Calculated properties

Q: What does rev-vdW-DF2 give for CH₃C(CH)C(CH₂)CH₂* + O* -> CH₃C(C)C(CH₂)CH₂* + OH* on Ru (101̄5)?
A: The C-H distance in the transition state (breaking bond) is 1.37 Å, the H-O distance in the transition state (forming bond) is 1.32 Å, the magnitude of the transition state's imaginary frequency (rigid slab) is 1504 cm-1, the net Bader charge on the adsorbate in the transition state is -1.40 e and the zero-point correction to the forward barrier is -0.16 eV.